Simulation summary

| formula | symmetry | theory | result |
|---|---|---|---|
| trigonal Sc3Pd4Al2 | P-3m1 | DFT (r2SCAN) | formation energy per atom -0.86 eV per atom |
| C10H12CuN4O6S2 | P-1 | r2SCAN+rVV10 | per-atom electron population of the occupied N(2p) states 3.9; mean energy of the filled nitrogen 2p states measured from the valence band edge -5.93 eV; per-atom electron population of the occupied H(1s) states 0.5; mean energy of the filled hydrogen 1s states measured from the valence band edge -7.27 eV; per-atom electron population of the occupied S(3p) states 3.8; mean energy of the filled sulfur 3p states measured from the valence band edge -4.25 eV |
| monoclinic Rb2Li2ThSe4 | C2/m | r2SCAN + spin-orbit coupling | spin splitting ΔEVB 0.00 meV; spin-splitting parameter α of the valence band 0.00 eV Å; SOC-induced conduction-band spin splitting 0.00 meV; spin-splitting coefficient αCB 0.00 eV Å |
| K2Cu(SO4)Cl2 | Pnma | r2SCAN+U | ⟨q_Bader⟩(K) 0.89 e; ⟨q_Bader⟩(Cu) 1.11 e; ⟨q_Bader⟩(S) 4.05 e; ⟨q_Bader⟩(Cl) -0.67 e; ⟨q_Bader⟩(O) -1.40 e |
| monoclinic La2AlN3 | C2/c | DFT (r2SCAN) | per-atom electron population of the occupied La(5d) states 1.4; mean energy of the filled lanthanum 5d states measured from the valence band edge -1.87 eV; per-atom electron population of the occupied La(4f) states 0.2; mean energy of the filled lanthanum 4f states measured from the valence band edge -1.11 eV; per-atom electron population of the occupied Al(3p) states 0.9; mean energy of the filled aluminum 3p states measured from the valence band edge -3.27 eV |
| CaHfZn2 | P4/mmm | DFT (r2SCAN) | free-carrier plasma frequency 3.95 eV; vF,rms 5.72 ×10⁵ m/s; ρλ 18.5 ×10⁻¹⁶ Ω m²; minimum plasma energy ħω_p 2.41 eV; plasma frequency along the direction where it is highest 4.53 eV; resistivity scaling figure of merit ρλ for the best axis 14.3 ×10⁻¹⁶ Ω m² |
| tetragonal Ca2CuZn7 | P-4m2 | DFT (r2SCAN) | shortest Cu–Zn bond length 2.49 Å; NN Zn–Zn separation 2.49 Å; shortest Ca–Zn bond length 3.14 Å |
| monoclinic ZnInGa2 | P21/m | DFT (r2SCAN) | formation energy per atom 0.08 eV per atom |